crystal & case & functional & remark & result \\
\hline
2×1-reconstructed Si(001), otherwise H-terminated & reaction GeH3* + H* → GeH2* + H2(g) (elimination from an adsorbed fragment; the group's H leaves with the other site's H) at the two atoms of one dimer (Ge-GeH3 and Ge-H), surface supercell of 2.36 nm² & transition-state theory on r²SCAN+rVV10 & not checked against measurements; may be too high, as the path was followed without spin & log k (base 10, s⁻¹), 400 °C -2.0; log k (base 10, s⁻¹), 600 °C 1.7; log k (base 10, s⁻¹), 800 °C 4.1; log k (base 10, s⁻¹), 1000 °C 5.8 \\
α-cristobalite SiO$_{2}$(101) with 4.9 single Si-OH groups per nm² & reaction Zn-O-H* + HfCl4 → Zn-O-HfCl3* + HCl (next cycle's ligand exchange; following O-H* + ZnMe2 → O-ZnMe* + CH4 and then O-ZnMe* + H2O → O-Zn(OH)* + CH4; the grafted Zn is bonded to one O and one OH of the surface), surface supercell of 1.63 nm² & transition-state theory on ωB97M-V//r²SCAN+rVV10 & r2SCAN+rVV10 missed its lab check on barriers; the products lie above the transition state & common logarithm of the rate constant in s⁻¹ for the adsorbed reactant to cross the barrier at 100 °C -5.5; common logarithm of the rate constant in s⁻¹ for the adsorbed reactant to cross the barrier at 200 °C -1.5; common logarithm of the rate constant in s⁻¹ for the adsorbed reactant to cross the barrier at 300 °C 1.1; common logarithm of the rate constant in s⁻¹ for the adsorbed reactant to cross the barrier at 400 °C 2.9 \\
otherwise adsorbate-free Si(001)-(2×1) & reaction PH* → P* + H* (decomposition of an adsorbed fragment; the group's H moves to a surface Si atom that is two bonds from its site) bridging the two atoms of one dimer (Si and Si), surface supercell of 2.36 nm² & transition-state theory on rev-vdW-DF2//r²SCAN+rVV10 & r2SCAN+rVV10 missed its lab check on barriers; the path was followed in a higher electronic state & log k (base 10, s⁻¹), 400 °C 6.9; log k (base 10, s⁻¹), 600 °C 8.3; log k (base 10, s⁻¹), 800 °C 9.1; log k (base 10, s⁻¹), 1000 °C 9.7 \\